Calculated properties

tetragonal YCr2Si2 (I4/mmm) by r2SCAN → log moment slope with log volume 1.07, hydrostatic bulk modulus 100 GPa
Sr3FeRuO7 (I4mm) by r²SCAN+U → log moment slope with log volume 0.42, hydrostatic bulk modulus 118 GPa
Mn3Zn (P4/mmm) by r2SCAN → log moment slope with log volume 0.59, hydrostatic bulk modulus 85.2 GPa
tetragonal Ti9NbAl2 (P4/mmm) by r2SCAN → log moment slope with log volume 14.9, hydrostatic bulk modulus 112 GPa